Formula	Space group	Method	B0 [GPa]
VMoN2	P3m1	SevenNet-l3i5 (machine-learned potential)	305
Hf3Si3N8	R3	GGA-PBEsol	160